We ran HSE06 on Cu3NaS2 [R-3m, no. 166] and found that its calculated smallest direct band-gap energy Eg,dir is 2.01 eV.
We ran HSE06 on Na3LiMg4Al2P6O24 [C2, no. 5] and found that its calculated smallest direct band-gap energy Eg,dir is 7.06 eV.
We ran HSE06 on Ag6O12S [F-43m, no. 216] and found that its calculated smallest direct band-gap energy Eg,dir is 1.27 eV and its calculated Eg^SOC is 0.99 eV.
We ran HSE06+D3 on aluminum monotelluride (AlTe) [P63/mmc, no. 194] and found that its calculated smallest direct band-gap energy Eg,dir is 2.60 eV, its density ρ is 4.36 g/cm3 and its energy relative to competing phases is 16 meV per atom.
When Be5LiNOF12 [P1, no. 1] is calculated with HSE06, the calculated smallest direct band-gap energy Eg,dir is 4.68 eV.
We ran HSE06 on Pb6SiO8 [P63mc, no. 186] and found that its calculated smallest direct band-gap energy Eg,dir is 3.36 eV.
When Mo2WAlLiO8 [Cmc21, no. 36] is calculated with HSE06, the calculated smallest direct band-gap energy Eg,dir is 2.63 eV, the calculated Eg^SOC is 2.62 eV, the density ρ is 6.78 g/cm3 and the energy relative to competing phases is -9 meV per atom.
When InGeSe [P-3m1, no. 164] is calculated with HSE06+D3, the calculated smallest direct band-gap energy Eg,dir is 0.96 eV, the calculated Eg^SOC is 0.93 eV, the density ρ is 5.62 g/cm3 and the energy relative to competing phases is 12 meV per atom.
We ran HSE06 on Hf3Ba2O8 [C2/m, no. 12] and found that its calculated smallest direct band-gap energy Eg,dir is 5.77 eV.
We ran HSE06 on ZnHg2Tl2S4 [C2/c, no. 15] and found that its calculated smallest direct band-gap energy Eg,dir is 2.42 eV.
We ran HSE06+D3 on SnSbSe2F [P21/m, no. 11] and found that its calculated smallest direct band-gap energy Eg,dir is 1.76 eV and its density ρ is 5.72 g/cm3.
We ran HSE06 on scandium zirconate (Sc4Zr3O12) [P-1, no. 2] and found that its calculated smallest direct band-gap energy Eg,dir is 5.87 eV.
We ran HSE06 on NiRaO3 [Imma, no. 74] and found that its calculated smallest direct band-gap energy Eg,dir is 3.35 eV, its density ρ is 6.99 g/cm3 and its energy relative to competing phases is 110 meV per atom.
When Na2SrTa2Nb2O8 [Amm2] is calculated with HSE06, the calculated smallest direct band-gap energy Eg,dir is 2.45 eV, the density ρ is 7.47 g/cm3 and the energy relative to competing phases is 84 meV per atom.
When Ta7DyO19 [P-6c2, no. 188] is calculated with HSE06 (remark: 4f levels left out), the calculated smallest direct band-gap energy Eg,dir is 4.84 eV.
When Tl3GeTe3 [R-3, no. 148] is calculated with optB88-vdW, the calculated smallest direct band-gap energy Eg,dir is 0.82 eV.
When B2P2O7F2 [P-1, no. 2] is calculated with HSE06, the calculated smallest direct band-gap energy Eg,dir is 9.25 eV.
When Ta2Zr3Hf2HgO16 [P1, no. 1] is calculated with HSE06, the calculated smallest direct band-gap energy Eg,dir is 4.17 eV.
When Li8TcO6 [R-3] is calculated with r²SCANh, the calculated smallest direct band-gap energy Eg,dir is 3.27 eV, the density ρ is 3.32 g/cm3 and the energy relative to competing phases is -9 meV per atom.
When KNaLiAs [P-3m1] is calculated with HSE06, the calculated smallest direct band-gap energy Eg,dir is 1.00 eV.
We ran r2SCAN on NbMg2N3 [Cmcm, no. 63] (nonmagnetic calculation) and found that its calculated smallest direct band-gap energy Eg,dir is 2.08 eV.
When SnZn2HgCs2Te6 [C2/c, no. 15] is calculated with HSE06, the calculated smallest direct band-gap energy Eg,dir is 1.11 eV.
When LaTaO4 [Pna21] is calculated with HSE06, the calculated smallest direct band-gap energy Eg,dir is 4.91 eV.
When thorium dichloride (ThCl2) [P63/mmc, no. 194] is calculated with HSE06, the calculated smallest direct band-gap energy Eg,dir is 1.36 eV.